DFT results

PbCd3SeTe3 in No. 25, neutral Se-on-Te antisite defect (Se_{Te}) (next to 3 Cd and 1 Pb), 32-site supercell by vdW-DF3-opt2 -> calculated maximum gap around the Fermi energy 1.048 eV, calculated highest occupied to lowest unoccupied eigenvalue gap 1.048 eV
MgPb2SSe2 in Imm2, (100) surface, 8.1 Å film by vdW-DF3-opt2 (remark: doubtful: it includes the strain energy of another functional's geometry) -> surface formation energy 0.55 J m⁻²
(100) La3Zn2Ga surface in No. 65, thickness t = 10.5 Å by DFT-r2SCAN -> avg. NN distance rNN 3.162 Å, film thickness t from the outermost nuclear positions 8.132 Å, shortest interatomic distance d_min 3.102 Å
Mg2Zn3Te5 in I-4m2, (100) surface, 4.4 Å film by DFT-HSE06 -> avg. NN distance rNN 2.614 Å, film thickness t from the outermost nuclear positions 2.921 Å, shortest interatomic distance d_min 2.572 Å